Computed values

Compound & Symmetry & Functional & Real permittivity ε′ at 633 nm & Imaginary part of the dielectric function at 633 nm \\
\hline
La$_3$Cu$_{11}$ & Immm & DFT (r2SCAN) & -8.2 & 15 \\